Computed values

r2SCAN+rVV10 predicts that the AuPO₄ (11-1) surface in No. 15 has a semilocal EA of 5.75 eV and an E_vac − E_VBM (semilocal DFT) of 8.07 eV. r2SCAN+rVV10 predicts that the Er₂(CN₂)NBr (201) surface in No. 65 (remark: 4f levels left out) has a semilocal EA of 2.54 eV and an E_vac − E_VBM (semilocal DFT) of 4.69 eV. r2SCAN+rVV10 predicts that the (10-10) surface of wurtzite LiBr in P63mc has a semilocal EA of 1.87 eV and an E_vac − E_VBM (semilocal DFT) of 7.46 eV. r2SCAN+rVV10 gives the BaC₂O₂N₄·3H₂O (100) surface in No. 14 (remark: about 0.7 eV more on a face of like energy) a semilocal EA of 1.51 eV and an E_vac − E_VBM (semilocal DFT) of 6.30 eV. r2SCAN+rVV10 gives the GaAl₂N₃ (101) surface in No. 8 a semilocal EA of 2.28 eV and an E_vac − E_VBM (semilocal DFT) of 6.16 eV. r2SCAN+rVV10 predicts that the (001) surface of Ge4(CO3)Cl6·H2O in P21/m has a semilocal EA of 3.12 eV and an E_vac − E_VBM (semilocal DFT) of 6.69 eV. r2SCAN+rVV10 gives the Tl₂TeO₂F₄ (001) surface in No. 12 (remark: the crystal distorts in a learned potential) a semilocal EA of 3.57 eV and an E_vac − E_VBM (semilocal DFT) of 7.27 eV. r²SCAN gives the Sr₆YGa(BO₃)₆ (3-2-12) surface in No. 148 (remark: about 0.3 eV more on a face of like energy) a semilocal EA of 0.88 eV and an E_vac − E_VBM (semilocal DFT) of 6.29 eV. r2SCAN+rVV10 gives the Rb₂HgSnTe₄ (110) surface in No. 121 (remark: about 2.0 eV more on a face of like energy) a semilocal EA of 2.62 eV and an E_vac − E_VBM (semilocal DFT) of 3.42 eV. r²SCAN gives the CaSm₂Mo₄O₁₆ (001) surface in No. 15 (remark: the crystal distorts in a learned potential; 4f levels left out) a semilocal EA of 3.57 eV and an E_vac − E_VBM (semilocal DFT) of 7.43 eV. r²SCAN gives the BaZn₂O₃ (011) surface in No. 71 (remark: about 1.4 eV more on a face of like energy) a semilocal EA of 1.03 eV and an E_vac − E_VBM (semilocal DFT) of 3.09 eV. r2SCAN+rVV10 predicts that the Pr₂Sn₂O₇ pyrochlore (211) surface (remark: a learned potential puts a cut that couldn't be used 0.40 J/m² lower; 4f levels left out) has a semilocal EA of 2.82 eV and an E_vac − E_VBM (semilocal DFT) of 6.34 eV. r2SCAN+rVV10 predicts that the GdTaO₄ (010) surface in No. 13 has a semilocal EA of 3.30 eV and an E_vac − E_VBM (semilocal DFT) of 7.79 eV. r2SCAN+rVV10 gives the beta-Bi₂Ti₄O₁₁ (110) surface a semilocal EA of 3.78 eV and an E_vac − E_VBM (semilocal DFT) of 6.33 eV. r2SCAN+rVV10 gives the SnB₂O₃F₂ (10-10) surface in No. 157 a semilocal EA of 1.65 eV and an E_vac − E_VBM (semilocal DFT) of 6.65 eV. r2SCAN+U+rVV10 predicts that the Ruddlesden-Popper Sr₂TiO₄ (001) surface in No. 139 has a semilocal EA of 1.53 eV and an E_vac − E_VBM (semilocal DFT) of 4.15 eV. r2SCAN+rVV10 predicts that the (132) surface of Cd4BeS5 in I-4 has a semilocal EA of 4.38 eV and an E_vac − E_VBM (semilocal DFT) of 6.40 eV. r2SCAN+rVV10 predicts that the (110) surface of CuBe2GaS4 in I-42m (remark: from the mean of two faces 0.3 eV apart) has a semilocal EA of 3.26 eV and an E_vac − E_VBM (semilocal DFT) of 5.73 eV. r2SCAN+rVV10 gives the (10-11) surface of palmierite-type Ba3Nb2O8 in R-3m (remark: edges about 1.4 eV deeper on a face of like energy) a semilocal EA of -0.21 eV and an E_vac − E_VBM (semilocal DFT) of 5.02 eV. r2SCAN+rVV10 gives the Cu₃TaTeSe₂S (110) surface in No. 8 a semilocal EA of 3.01 eV and an E_vac − E_VBM (semilocal DFT) of 4.54 eV. r2SCAN+rVV10 gives the monoclinic AlNbO₄ (001) surface a semilocal EA of 3.56 eV and an E_vac − E_VBM (semilocal DFT) of 7.59 eV. r2SCAN+rVV10 predicts that the ordered Ga₀.₈₇₅Al₀.₁₂₅P (110) surface in No. 216 has a semilocal EA of 3.79 eV and an E_vac − E_VBM (semilocal DFT) of 5.59 eV. r2SCAN+rVV10 predicts that the In₂Ge₂O₇ (010) surface in No. 14 (remark: about 0.5 eV more on a face of like energy) has a semilocal EA of 5.55 eV and an E_vac − E_VBM (semilocal DFT) of 8.17 eV. r2SCAN+rVV10 predicts that the IrSbS (010) surface in No. 29 has a semilocal EA of 4.65 eV and an E_vac − E_VBM (semilocal DFT) of 5.90 eV.